* Ti3Mn2Pt (P4/mmm): r2SCAN meta-GGA shear elastic modulus 83.3 GPa, elastic modulus (E) 219 GPa, transverse contraction ratio 0.32, ρ 8.97 g/cm³, bulk modulus −V(∂P/∂V) 201 GPa, elastic anisotropy (universal index) 0.43
* Al11Zr4Ge (Pmmm): r2SCAN meta-GGA shear elastic modulus 84.1 GPa, elastic modulus (E) 201 GPa, transverse contraction ratio 0.20, ρ 4.44 g/cm³, bulk modulus −V(∂P/∂V) 110 GPa, elastic anisotropy (universal index) 0.07
* Si3C (P-4m2): r2SCAN meta-GGA shear elastic modulus 97.5 GPa, elastic modulus (E) 235 GPa, transverse contraction ratio 0.20, ρ 2.72 g/cm³, bulk modulus −V(∂P/∂V) 131 GPa, elastic anisotropy (universal index) 0.25
* Mo3Ba4O10 (C2/m): r²SCAN+U shear elastic modulus 72.3 GPa, elastic modulus (E) 186 GPa, transverse contraction ratio 0.29, ρ 6.70 g/cm³, bulk modulus −V(∂P/∂V) 144 GPa, elastic anisotropy (universal index) 0.20
* manganese bismuth telluride (Bi2MnTe4) (R-3m): r²SCAN+rVV10 shear elastic modulus 18.9 GPa, elastic modulus (E) 47.5 GPa, transverse contraction ratio 0.26, ρ 7.30 g/cm³, bulk modulus −V(∂P/∂V) 30.9 GPa, elastic anisotropy (universal index) 0.83
* PtY2As2 (P6_3mc): r2SCAN meta-GGA shear elastic modulus 44.6 GPa, elastic modulus (E) 116 GPa, transverse contraction ratio 0.31, ρ 7.82 g/cm³, bulk modulus −V(∂P/∂V) 95.8 GPa, elastic anisotropy (universal index) 0.26
* Ti5S8 (Pm): r²SCAN+rVV10 shear elastic modulus 30.7 GPa, elastic modulus (E) 77.5 GPa, transverse contraction ratio 0.26, ρ 3.51 g/cm³, bulk modulus −V(∂P/∂V) 49.8 GPa, elastic anisotropy (universal index) 3.4
* Al2LaBa2As4 (C2/m): r²SCAN+rVV10 shear elastic modulus 24.7 GPa, elastic modulus (E) 63.3 GPa, transverse contraction ratio 0.28, ρ 5.14 g/cm³, bulk modulus −V(∂P/∂V) 47.7 GPa, elastic anisotropy (universal index) 0.37
* PdSr8Ba2 (P-1): r2SCAN meta-GGA shear elastic modulus 6.5 GPa, elastic modulus (E) 16.6 GPa, transverse contraction ratio 0.27, ρ 3.02 g/cm³, bulk modulus −V(∂P/∂V) 11.8 GPa, elastic anisotropy (universal index) 2.1
* BaSr5As4 (C2/m): r²SCAN+rVV10 shear elastic modulus 17.7 GPa, elastic modulus (E) 45.4 GPa, transverse contraction ratio 0.28, ρ 4.37 g/cm³, bulk modulus −V(∂P/∂V) 31.7 GPa, elastic anisotropy (universal index) 3.0
* GaPd12Mn3 (P4/mmm): r2SCAN meta-GGA shear elastic modulus 49.9 GPa, elastic modulus (E) 136 GPa, transverse contraction ratio 0.36, ρ 10.6 g/cm³, bulk modulus −V(∂P/∂V) 165 GPa, elastic anisotropy (universal index) 1.7
* BeZn3Se4 (I-42m): r2SCAN meta-GGA shear elastic modulus 35.2 GPa, elastic modulus (E) 90.1 GPa, transverse contraction ratio 0.28, ρ 5.10 g/cm³, bulk modulus −V(∂P/∂V) 68.7 GPa, elastic anisotropy (universal index) 0.65
* IrBa3NaO6 (R-3c): r2SCAN meta-GGA shear elastic modulus 44.2 GPa, elastic modulus (E) 115 GPa, transverse contraction ratio 0.30, ρ 6.80 g/cm³, bulk modulus −V(∂P/∂V) 93.4 GPa, elastic anisotropy (universal index) 0.07
* VTlTeO6 (P312): r2SCAN meta-GGA shear elastic modulus 23.7 GPa, elastic modulus (E) 62.6 GPa, transverse contraction ratio 0.32, ρ 5.71 g/cm³, bulk modulus −V(∂P/∂V) 41.1 GPa, elastic anisotropy (universal index) 3.3
* Sn2RhY6 (P-62m): r2SCAN meta-GGA shear elastic modulus 22.0 GPa, elastic modulus (E) 59.2 GPa, transverse contraction ratio 0.35, ρ 5.81 g/cm³, bulk modulus −V(∂P/∂V) 63.6 GPa, elastic anisotropy (universal index) 2.5
* Mo8Hf3Sc (R3m): r2SCAN meta-GGA shear elastic modulus 69.1 GPa, elastic modulus (E) 186 GPa, transverse contraction ratio 0.34, ρ 10.4 g/cm³, bulk modulus −V(∂P/∂V) 197 GPa, elastic anisotropy (universal index) 0.06